DFT results

The (150) surface of FeCoB3 [Cmcm] was studied in r²SCAN, where its work function equals 4.83 eV.
Within r²SCAN, the (101) face of tetragonal MnGe2 [I4/mcm] is found to have a work function of 4.42 eV.
Within r²SCAN+rVV10, the (301) face of orthorhombic BiAu2Ca3 [Pnma] is found to have a work function of 3.04 eV.
Within r²SCAN, the (311) face of cubic TiNi2Si [Fm-3m] (treated as non-magnetic) is found to have a work function of 4.07 eV.
Within r²SCAN, the (210) face of filled beta-Mn-type Pd2Mo3N is found to have a work function of 4.15 eV.
Within r²SCAN, the (110) face of cubic ZnAuNb3 [P2_13] is found to have a work function of 4.26 eV.
Within r²SCAN, the (120) surface of FeCo2B [Pnma] is found to have a work function of 4.50 eV.
As measured, Tb (P63/mmc) has a work function of 3 eV (photoemission). Within r²SCAN+rVV10, the (10-14) face of Sm-type elemental terbium is found to have a work function of 3.28 eV.
Within r²SCAN+rVV10, the (201) surface of Au4InSb3 [Cmmm] is found to have a work function of 4.65 eV.
Within r²SCAN+rVV10, the (111) face of orthorhombic Mo5Nb [Cmmm] is found to have a work function of 4.00 eV.
Within r²SCAN, the (112) face of tetragonal Co4Mn3Ge [I4/mmm] is found to have a work function of 4.01 eV.
The (111) face of tetragonal Zr3Si2 [P4/mbm] was studied in r²SCAN, where its work function equals 4.05 eV.
Experiment gives NdB6 (Pm-3m) a work function of 3.3 eV. The (211) face of cubic neodymium hexaboride [Pm-3m] was studied in r²SCAN, where its work function equals 4.22 eV.
The (110) face of tetragonal Pd5Rh4 [I4/mmm] was studied in r²SCAN, where its work function equals 5.06 eV.
The (113) surface of MgNiIn4 [P4/mmm] (no spin) was studied in r²SCAN+rVV10, where its work function equals 3.87 eV.
Within r²SCAN, the (20-1) face of monoclinic ScCu2Se3 [C2/m] is found to have a work function of 5.40 eV.
The (111) face of B2 CdSc was studied in r²SCAN, where its work function equals 3.43 eV.
Within r²SCAN, the (20-21) surface of NbCrSi [P-62m] is found to have a work function of 4.29 eV.
Within r²SCAN, the (10-10) face of trigonal Al2Ti4ON [P-3m1] is found to have a work function of 3.78 eV.
The (201) face of tetragonal HgRh2Th2 [P4/mbm] was studied in r²SCAN+rVV10, where its work function equals 3.32 eV.
The (10-11) face of hexagonal Al6Zn3La2 [P-62m] was studied in r²SCAN, where its work function equals 3.45 eV.
Within r²SCAN, the (001) face of tetragonal Ta4GeB [P4/mcc] is found to have a work function of 4.79 eV.
The (111) face of monoclinic InPt2Ca2 [C2/c] was studied in r²SCAN, where its work function equals 2.69 eV.
The (0001) face of hexagonal ScDy2 [P6_3/mmc] was studied in r²SCAN+rVV10, where its work function equals 3.49 eV.
The (310) face of B2 BeCo was studied in r²SCAN, where its work function equals 4.34 eV.
The (10-11) face of rhombohedral Mo3Se4 [R-3] was studied in r²SCAN, where its work function equals 5.30 eV.
Within r²SCAN, the (013) face of orthorhombic AlTb2 [Pnma] is found to have a work function of 3.56 eV.
Within r²SCAN, the (110) surface of Heusler Co2MnSi [Fm-3m] is found to have a work function of 4.71 eV.
Within r²SCAN, the (0001) face of hexagonal Al3Ir [P6_3/mmc] is found to have a work function of 3.71 eV.
The (001) face of orthorhombic Co2FeY2 [Immm] was studied in r²SCAN, where its work function equals 2.51 eV.
Within r²SCAN, the (103) surface of Mn3Ga2Al [P4/mmm] is found to have a work function of 4.57 eV.
Within r²SCAN+rVV10, the (010) face of orthorhombic La2Te5 [Cmcm] is found to have a work function of 5.24 eV.